First-principles data

bare Ru(0001), ordered monolayer of the thiol C12H23F3S (R-SH → RS* + ½ H2, R = 12,12,12-trifluorododecyl), 4.54 molecules per nm², 2 per cell / optB88-vdW on rev-vdW-DF2 geometries (remark: not checked against measurements; noisy by about 0.05 eV) / surface work function prior to functionalisation: 5.32 eV
a-InGaZnO (In:Ga:Zn = 4:2:3), H that isn't a hydroxyl's at interstitial H (charge 0; with a neutral H atom or a hole on O) / HSE06 on r²SCAN geometries (remark: a learned potential made the glass; such forms are almost never the stable ones; most sites ionize in HSE06) / ¹H isotropic hyperfine coupling a_iso averaged over 4 sites: 905 MHz / lowest ¹H Fermi contact hyperfine coupling among 4 sites: 691 MHz / max. a_iso(¹H) over 4 sites: 1035 MHz / ¹H isotropic HFCC std. dev. (1σ, 4 sites): 149 MHz
4H-carborundum, zirconium atom occupying a silicon lattice site, lowest formation energy configuration for each q / r2SCAN meta-GGA (remark: not checked against measurements) / relaxation volume in charge state 0: 10.8 Å3 / rate of change of formation energy with (001) in-plane biaxial tensile strain at charge 0: -324 meV/% / slope of defect formation energy vs. axial tensile strain, uniaxial stress in the [100] direction, q = 0: -130 meV/%
Si(001)-2×1 with adsorbed H on all spectator sites, band of the antisymmetric Si-H stretch of SiH3 bonded to Ge (2 modes per cell) at the reacting site after the step SiH3CH3(g) → SiH3* + CH3* (at neighbouring atoms of two dimers in one row (bare Ge and bare Ge)), in-plane cell area of 2.4 nm² / GGA-PBEsol (remark: not checked against measurements; the product may have lower forms; rough, from few k-points) / I_IR per cell (in-plane, x + y): 190 km/mol
surface reaction *HCl → *Cl + *H on the Ir(111) surface already carrying 6.8 chlorine atoms per nm², in-plane cell area 1.03 nm² / RPBE//rev-vdW-DF2 (remark: it binds differently on the clean surface) / E_TS(covered) − E_TS(clean), both relative to the gas phase: 0.17 eV
titanium trialuminide (I4/mmm, no. 139), one H atom captured by the Ti monovacancy, H coordinated by 1 Ti and 3 Al / r2SCAN meta-GGA / ħω_min of the three H normal modes (frozen host): 76 meV / H vibrational energy ħω (middle of three modes, frozen host lattice): 99 meV / vibrational quantum hν of H in a rigid host (stiffest of three modes): 155 meV
reaction cyclo[CH(Si)CHCHCHCH]* → (Cp)* + Si* on Si-terminated NbSi2(10-12) / harmonic transition-state theory on r²SCAN+rVV10//rev-vdW-DF2 (remark: the same calculation in rev-vdW-DF2 missed its lab check on barriers; the barrier may be too low, as DFT didn't follow the whole path) / decadic logarithm of the forward rate coefficient in s⁻¹ at 200 °C: 2.1 / decadic logarithm of the forward rate coefficient in s⁻¹ at 300 °C: 4.2 / decadic logarithm of the forward rate coefficient in s⁻¹ at 400 °C: 5.7 / log10(k_rev/s⁻¹) at 300 °C, per site at unit coverages: 4.7
β-Si3N4 (P63/m), S on N's site, on the 2c site with 3 Si neighbours at a mean 1.73 Å / r2SCAN meta-GGA / sulfur Bader net charge at a total defect charge of +1: -1.62 e / sulfur Bader net charge at a total defect charge of -1: -1.52 e
a Si vacancy near the interface of HfO2 on Si(001), 3.1 Å into the Si from interface 1, the upper (001) face of Si against HfO2, at a site bonded to 4 Si / HSE06 hybrid DFT (remark: one site in one model; includes a wider rearrangement of the stack; the carrier is trapped on other atoms nearby; this method missed its lab check) / Hubbard U of the defect level, U_eff, with q = 0 as the middle charge state: 0.46 eV
diamond (carbon), substitutional beryllium impurity, lowest formation energy configuration for each q / HSE06 hybrid DFT / relaxation volume for q = -2, E_F at the VBM: 4.0 Å3 / ΔV_rel (q = -2, E_F = E_C): 2.3 Å3 / biaxial strain coefficient of the formation energy ((001) plane, tensile strain positive) in charge state -2, Fermi energy at the valence-band maximum: -208 meV/% / dE^f/dε under [110] uniaxial tension, charge state -2, E_F = E_V: -103 meV/%
one F atom replacing one O atom in amorphous In-Ga-Zn oxide (In:Ga:Zn atomic ratio 2:1:3), for E_F at the conduction band minimum and ½F2 and ½O2 reservoirs, at the oxygen site formerly bound to zinc at 1.98 and 2.08 Å and indium at 2.17 and 2.22 Å / HSE06 hybrid DFT (remark: a learned potential made the glass; not checked against measurements; one site in one model; in a larger cell the conduction band may take its electrons) / formation energy at charge -1: 1.22 eV
gas-phase protolysis Rh(acac)(cod) + HCl → Rh(cod)Cl + Hacac, Hacac: acetylacetone (enol), acac: acetylacetonate, cod: 1,5-cyclooctadiene / ωB97X-D3(BJ) / r(Rh–O) of the reacting bond in the first reactant: 2.05 Å / MBO of the reacting Rh–O bond in reactant 1: 0.70 / atomic charge of Rh in the first reactant from Hirshfeld population analysis: 0.34 e / r(H-Cl) for the reacting bond of reactant 2: 1.28 Å / BO_Mayer(H–Cl) of the reacting bond in reactant 2: 0.99